formula; symmetry; case; functional; result
SnPtS2Se2; -; 2D slab, both in-plane lattice constants changed by +2.4%; rSCAN; theoretical lowest direct bandgap 1.429 eV
InYAl2N4; P-42m; -; PET-OMat-S (machine-learned potential); compression modulus 145 GPa
rhombohedral Y3InN4; #166; +2.4% equibiaxial strain in (0001); GGA-PBE; volume 15 Å³/atom
NbCoSn half-Heusler; -; +1.5% biaxial strain in (001), no Poisson relaxation; GGA-PBEsol; "E(ε) − E(0) 9.039 meV atom⁻¹; mean in-plane stress (negative in compression) 5.796 GPa"